Formula, System, Functional, Remark, Conduction valley energy at k = K + 0.25(H − K) relative to the CBM in the undoped host [eV], Change upon doping in the energy offset from the CBM of the conduction valley at fractional position 0.25 on the path from K to H [eV], "Depth of the K valence valley below the VBM, undoped host [eV]", Doping-induced change in the K valence valley depth beneath the valence band top [eV]
"Te-substituted 2H-MoSe2 (P63/mmc, 6.25% of the Se sublattice, 2.0×10²¹ dopants/cm³)", "periodically doped bulk layered solid, neutral dopants, cell held at the pristine r2SCAN+rVV10 size and shape, no spin-orbit interaction", TASK on r2SCAN+rVV10 geometries, not checked against measurements, 0.032, 0.086, 0.330, -0.019